Computed values

| compound | symmetry | functional | theoretical energy gap [eV] |
|---|---|---|---|
| Bi23TcTe24Se24 | Cm | HSE06 | 0.00 |
| Cd16Zn16Se31S | Imm2 | HSEsol | 1.77 |
| Sr5ZnNb36O96 | C2 | HSE06 | 3.39 |
| Sr2LaBiO6 | P21/c | HSE06 | 3.49 |